DFT results

clean, distorted cubic TaN(100) surface, N atom (in H4NSi2; bonded to 2 Si, and to Ta of the surface) of reacted trisilylamine (split into SiH2 (on N and Ta), 3 × H (on Ta) and H4NSi2 (on N and Ta)), coverage = 0.65/nm2 by r2SCAN+rVV10 (remark: the thin slab distorts; the surface is metastable, as it has a lower form; other products may be lower) -> shortest N-Si bond distance 1.68 Å, longest N-Si bond distance 1.71 Å, nitrogen–tantalum bond distance to the surface 2.13 Å, height h above the top non-H atom of the adsorbate-free slab 1.5 Å
bare Pnma-NiSi(010) (shortest cell edge along b), N atom (in H7NSi3; bonded to 3 Si, and to Si of the surface) of reacted trisilylamine (split into H7NSi3 (on Ni and Si), H (on Si) and H (on Ni)), coverage = 0.89/nm2 by r2SCAN+rVV10 (remark: the thin slab distorts; the surface is metastable, as it has a lower form; other products may be lower) -> shortest N-Si bond distance 1.81 Å, longest N-Si bond distance 1.88 Å, nitrogen–silicon bond distance to the surface 1.88 Å, height h above the top non-H atom of the adsorbate-free slab 1.7 Å
a-Si3N4 with 4.3 NH2/nm² and 4.3 NH/nm², surface N atom (bonded to 3 Si; 3.0 Å below the surface's top heavy atom; one of 11 alike) by r2SCAN+rVV10 (remark: one small patch, and a learned potential made the glass; the surface is metastable, as it has a lower form) -> shortest N-Si bond distance 1.74 Å, longest N-Si bond distance 1.79 Å
bare TiN(100), N atom (in H9NSi3; bonded to 3 Si, and to Ti of the surface) of reacted trisilylamine (rearranged), coverage 0.86 per nm² by r2SCAN+rVV10 (remark: other products may be lower) -> shortest N-Si bond distance 1.73 Å, longest N-Si bond distance 1.96 Å, nitrogen–titanium bond distance to the surface 2.21 Å, height h above the top non-H atom of the adsorbate-free slab 2.0 Å